Simulation summary

scandium chromium nitride (ScCrN₂) (space group R-3m, No. 166) / DFT (r2SCAN) (remark: without LO-TO splitting) / highest optical phonon frequency at Γ 664 1/cm
Zr2Ru3Sb2 (space group R3m) / DFT (r2SCAN) (remark: signs depend on the cell's orientation) / purely electronic Pockels coefficient r33 -0.60 pm/V / purely electronic Pockels coefficient r51 -0.07 pm/V / purely electronic Pockels coefficient r22 -0.84 pm/V / purely electronic Pockels coefficient r13 -0.07 pm/V
potassium nickel fluoride (K₂Ni₃F₈) (space group C2/m, No. 12) / r²SCAN+U / high-frequency edge of the phonon DOS 481 1/cm / frequency of the uppermost LO branch as q → 0 481 1/cm / average phonon frequency 255 1/cm / Debye temperature from the mean phonon frequency 489 K / largest gap in the vibrational density of states (VDOS) 0 1/cm / zero-point vibrational energy 47.4 meV per atom
cesium gold telluride (CsAuTe) (space group Pmma, No. 51) / r²SCAN + spin-orbit coupling / undoped a-axis Seebeck coefficient at 900 K -491 μV/K / Seebeck tensor component Sbb at 900 K without doping -134 μV/K / intrinsic c-axis thermopower at 900 K -609 μV/K